Simulation summary

## BaSr₃Ni₂H₈ (Amm2)
DFT (PBEsol) results
atomic volume: 14 A^3/atom

## LiNbO3-type nickel(II) titanate, antimony replacing nickel, 1 in 8
DFT (r2SCAN) results
remark: not the ground state; doubtful: two programs disagree under PBEsol
substitution energy E_sub: 2.8 eV

## Ta₅Sn (010) (Cmmm), 20.5 Å film
r²SCAN+SOC results
surface energy γ: 3.1 J m-2

## Mo6Ag (Fmmm), (010) surface, 4.4 Å film
r²SCAN+D3(BJ)-ATM results
D(E) averaged from about 0.2 eV below to about 0.2 eV above EF: 0.907 states/eV per atom

## EuCrO₄ (110) (I4₁/amd), 10.3 Å film
DFT (PBEsol) results
mean nearest-neighbour (NN) spacing: 1.778 angstrom
slab thickness d between the centres of the outermost atoms: 9.691 angstrom
min. internuclear distance: 1.637 angstrom

## Zr₂S₃ (010) (C2/m), 16.1 Å film
DFT (r2SCAN) results
surface energy γ: 0.8 J m-2

## MoNi₂ (I4/mmm)
MACE-MPA-0 (machine-learned potential) results
atomic volume: 12 A^3/atom

## V₇Pd (I4/mmm), neutral vacancy on the vanadium sublattice (next to 4 Pd and 10 V), 32-atom cell, V-rich
PET-MAD-S 1.6 (machine-learned potential) results
ΔEf: 1.9 eV

## Cs₂TaBrI₅ (I4mm), tellurium replacing bromine, 1 in 4
OFR2 results
remark: doubtful: it includes the strain energy of another functional's geometry
substitution energy E_sub: 1.1 eV

## delafossite silver indium oxide, thallium replacing indium, 1 in 7
hybrid DFT (HSE06) results
theoretical maximum bandgap in the neighbourhood of the Fermi energy: 1.406 eV
theoretical electronic gap between occupied and empty levels: 1.406 eV
measured: undoped AgInO2 (α, delafossite, R-3m): band gap = 1.9 eV

## RbCrF₆ (R3̄)
DFT (PBEsol) results
largest single-site spin moment (m_max): 0.835 Bohr magnetons

## Sc3Ga2N5, (001) film, about 8 Å thick ({110} on the underlying cubic axes), with Sb for the outermost N
MVS results
theoretical band gap Eg: 0.0 eV

## Sr₈Ca (101) (I4/mmm), 10.6 Å film
DFT (r2SCAN) results
mean nearest-neighbour (NN) spacing: 4.137 angstrom
slab thickness d between the centres of the outermost atoms: 8.940 angstrom
min. internuclear distance: 4.083 angstrom

## FeCoNi₆ (Fm3̄m)
DFT (r2SCAN) results
bulk modulus: 215 GPa

## WMo₃S₇Te (Pm), neutral interstitial tellurium, 24-atom cell
r²SCAN+D3(BJ) results
remark: doubtful: the cells may differ in a second way, such as a distortion that only some of them made, so their differences needn't come from the stated change
displacement d_max of the most displaced host atom: 3.046 angstrom

## CuZnAs (0001) (P3̄m1), 14.4 Å film
hybrid DFT (HSE06) results
theoretical band gap Eg: 0.0 eV

## Au₄In₄Sn₃Sb (P1), neutral vacancy on the gold sublattice (next to 5 In and 3 Sn), 36-atom cell, from the pure elements
mBEEF results
remark: doubtful: it includes the strain energy of another functional's geometry
ΔEf: 1.4 eV

## LaO₃ (001) (Cmcm), 6.2 Å film
DFT (r2SCAN) results
surface energy γ: 0.8 J m-2

## delafossite copper gallium oxide (R3̄m), manganese replacing copper, 14.3% Mn
M08-HX results
theoretical electronic gap between occupied and empty levels: 3.480 eV
total magnetization of the cell: 4 Bohr magnetons
largest single-site spin moment (m_max): 3.859 Bohr magnetons

## magnesium acetylide (MgC₂) (P4₂/mnm), arsenic replacing magnesium, 1 in 16
PBEsol+SOC results
total magnetization of the cell: 0.997 Bohr magnetons
largest single-site spin moment (m_max): 0.327 Bohr magnetons
largest orbital moment magnitude on any atom: 0.009 Bohr magnetons

## MgCu4Sn-type MgYNi₄
PBEsol+DMFT results
largest persistent d-electron local moment in the paramagnet: 0.110 Bohr magnetons
maximum short-time (τ = 0) d-shell moment: 0.994 Bohr magnetons

## Sc6IrCo5 (Cmmm), (010) surface, 19.7 Å film
r²SCAN+rVV10 results
remark: doubtful: it includes the strain energy of another functional's geometry
surface energy γ: 2.1 J m-2

## AuCuIn₄ (P4/mmm)
DFT (PBEsol) results
atomic volume: 22 A^3/atom

## MgAu₈Ga₂ (001) (C2/m), 12.4 Å film
DFT (PBEsol) results
vacuum work function: 4.7 eV

## Mn₂Ru₂Rh₂SiGe (P4̄m2)
DFT (r2SCAN) results
remark: doubtful: it includes the strain energy of another functional's geometry
mixing enthalpy with respect to F4̄3m MnRuRhGe and F4̄3m MnRuRhSi: 0.576 meV atom⁻¹

## SrLaCoH₆ (F4̄3m)
DFT (PBEsol) results
D(E) averaged from about 0.4 eV below to about 0.4 eV above EF: 0.333 states/eV per atom
near-EF spin polarization: 11.68 %

## CdGePAs (C2), indium replacing germanium, 1 in 10
DFT (r2SCAN) results
substitution energy E_sub: 0.2 eV

## La₉Ga₄ (I4/m)
SevenNet-l3i5 (machine-learned potential) results
atomic volume: 31 A^3/atom

## BaWFeP₂ (100) (I4̄m2), 5.8 Å film
DFT (PBEsol) results
mean nearest-neighbour (NN) spacing: 2.490 angstrom
slab thickness d between the centres of the outermost atoms: 4.310 angstrom
min. internuclear distance: 2.247 angstrom

## Tl₂Pb₂Se₃ (P1̄), antimony replacing lead, 1 in 8
hybrid DFT (HSE06) results
remark: doubtful: it includes the strain energy of another functional's geometry
substitution energy E_sub: 1.4 eV

## GaBNP (Pmc2₁), aluminum replacing boron, 1 in 8
DFT-LDA results
theoretical maximum bandgap in the neighbourhood of the Fermi energy: 0.546 eV
theoretical electronic gap between occupied and empty levels: 0.546 eV

## AgCuF₆ (R3̄)
DFT (r2SCAN) results
Debye temperature (elastic): 350.3 K